compound	case	functional	remark	thermodynamically stable charge state for all Fermi levels in the gap of amorphous InGaZnO4 [e]
O vacancy with added H near the amorphous Al2O3/amorphous InGaZnO4 interface	distance from interface 1 into the amorphous Al2O3: 2.0 Å	hybrid DFT (HSE06)	one site in one model; shallow levels aren't counted; the passivant doesn't stay bonded at the defect; includes a wider rearrangement of the stack; its depth differs with its charge	3
Sn on Ga's site with added H near the interface of amorphous SiO2 on amorphous InGaZnO4	6.3 Å into the amorphous InGaZnO4 from interface 1	DFT (r2SCAN)	one site in one model; shallow levels aren't counted	2
interstitial H near the a-HfO2/a-InGaZnO4 interface	1.0 Å deep in the amorphous InGaZnO4 measured from interface #1, number of bonds: 1 to O for charge +1 e, 1 to In and 1 to Zn for charge -1 e	hybrid DFT (HSE06)	one site in one model; shallow levels aren't counted	1